Simulation summary

compound & space group & method & calculated lowest direct bandgap [eV] \\
\hline
Cl$_{3}$NpO & P4$_{2}$/mnm, #136 & HSE06 hybrid DFT & 2.67 \\